Calculated properties

crystal  space group  case  method  remark  result
A15 V3Au  Pm-3n  Pd substituting for Au, 1 in 8  MS-PBEl  -  density of states within about 0.4 eV of the Fermi energy 1.131 states/eV per atom; spin polarisation near the Fermi level 19.15 %; net spin magnetization integrated over the cell 14.25 μ_B; largest atomic spin magnetic moment 0.572 μ_B
Y$_2$CuGa  P4/mmm, no. 123  lithium substitutional on gallium (LiGa), sublattice concentration 1/8  DFT (PBEsol)  -  density of states within about 0.4 eV of the Fermi energy 0.772 states/eV per atom
CaZnAsH  R-3m  (11-20) surface, 8.2 Å film  HISS  -  ionization energy 4.8 eV
Ir$_4$Rh$_4$Ni  -  (110)-oriented slab, film thickness ~11 Å, plane indexed on the ordered lattice, Pt replacing the outermost Ir atoms  DFT (PBEsol)  -  calculated E$_g$ 0.0 eV
Cs$_2$RbFeF$_6$ (110)  Fm-3m, no. 225  6.5 Å slab  HISS  -  ionization energy 8.0 eV
Cs$_2$LaLuS$_4$  P-3m1, no. 164  strontium substitutional on lanthanum (SrLa), sublattice concentration 1/4  DFT (PBEsol)  doubtful  net spin magnetization integrated over the cell 0.230 μ_B; largest atomic spin magnetic moment 0.016 μ_B
CrWB$_8$  Pmmm, no. 47  -  MACE-MPA-0 (machine-learned potential)  -  B$_0$ 311 GPa
WSO$_2$  Cmmm, no. 65  -  vdW-DF2  doubtful: it includes the strain energy of another functional's geometry  enthalpy of mixing ΔH$_{mix}$ from the P6/mmm end members WO$_3$ and WS$_3$ 188.3 meV/atom
AuSnBi$_2$  Pmmn, no. 59  -  PET-OMat-S (machine-learned potential)  -  heat of formation 0.0 eV/atom
trigonal BiB₂O₄F  P3₂  zinc-on-boron substitution (next to 1 F and 3 O), substitution level 1/6  AM05  doubtful: it includes the strain energy of another functional's geometry  substitutional energy 5.2 eV
HfIrCu$_4$  F-43m, no. 216  neutral hydrogen interstitial (H$_{i}$), periodic cell with 24 atoms  DFT (r2SCAN)  -  maximum host-atom displacement 0.121 angstrom
Co$_2$Al$_5$  P6$_3$/mmc, no. 194  mercury substitutional on aluminum (HgAl) (next to 6 Al and 6 Co), sublattice concentration 1/20  DFT (r2SCAN)  -  lattice constant a 7.681 angstrom; cell length c 7.566 angstrom; average bond length at the dopant site (12 nearest neighbors) 2.650 angstrom; per-atom volume change ΔV/V$_0$ 2.440 %